Computed values

Within DFT (LDA), a (112̄0) slab of Al₂NP in P3m1 (3.5-Å-thick slab) is found to have an IP of 5.86 eV.

Zn₈SnMgO₁₀ in P4̄ was studied in DFT-PBEsol, where its volumetric mass density equals 5.523 g/cc, its average nearest-neighbor distance equals 1.993 Å, its lattice parameter along the a axis equals 7.304 Å, its unit-cell edge length c equals 4.656 Å, its mean Mg–neighbor distance (4 nearest neighbors) equals 1.982 Å and its mean Sn–neighbor distance (4 nearest neighbors) equals 2.214 Å.

Within DFT-PBE, a (112̄0)-oriented film of ordered Cs₀.₅Rb₀.₅I (≈11-Å-thick layer, film plane {110} in the underlying cubic frame, outermost Rb exchanged for Tl) is found to have an IP of 5.34 eV.

A (001) slab of beta-elemental tin in I4₁/amd (8.7-Å-thick slab) was studied in LDA (VWN) (remark: doubtful: it includes the strain energy of another functional's geometry), where its surface energy γ equals 0.70 J/m^2. When Sn (I41/amd) is measured, the mean surface energy is 0.685 J/m² (in Sn vapour, wire stretching).